Computed values

Calculations on Rb8Ge3S8 in Cm with r2SCAN+rVV10 yield a density of 3.20 g/cm³ and a cohesive energy of 3.38 eV/atom.

With r2SCAN meta-GGA, we obtain for cubic CsNa2As in Fm-3m, No. 225 a density of 3.67 g/cm³, an energy above competing phases of 98 meV/atom and a cohesive energy of 1.84 eV/atom.

Calculations on monoclinic PbBO2F in P21, No. 4 with r2SCAN meta-GGA (remark: without LO-TO splitting) yield a highest zone-center phonon of 1465 cm⁻¹.

With r2SCAN meta-GGA, we obtain for monoclinic LiBeB in P21/m, No. 11 a volume of 11 Å³ per atom.